Simulation summary

Within DFT-HSE06, Ti₃Ru [Cmcm] (remark: doubtful: it includes the strain energy of another functional's geometry) is found to have a heat of formation of -0.44 eV/atom.

AuAgCuIn₃ [C2/m] was studied in GAM (remark: doubtful: it includes the strain energy of another functional's geometry), where its heat of formation equals 0.04 eV/atom.

Within DFT-HSE06, ZnCdSn6Te8 [I4/mmm] (remark: doubtful: it includes the strain energy of another functional's geometry) is found to have a heat of formation of -0.27 eV/atom.

CeOBiS2 [P4/nmm] was studied in vdW-DF2 (remark: doubtful: it includes the strain energy of another functional's geometry), where its heat of formation equals -1.88 eV/atom.

KNa₂VSe₄ [I4̄2m] was studied in DFT-PBEsol, where its heat of formation equals -0.89 eV/atom.

BaLa₃Sr₄Zn₂ [Amm2] was studied in DFT-r2SCAN, where its heat of formation equals -0.07 eV/atom.

PdAuAl₄ [P4/mmm] was studied in optB88-vdW (remark: doubtful: it includes the strain energy of another functional's geometry), where its heat of formation equals -0.59 eV/atom.

Na₃BaCa₂Sb₂Bi [Amm2] was studied in PET-OMAD-S+D3(BJ) (machine-learned potential), where its heat of formation equals -0.83 eV/atom.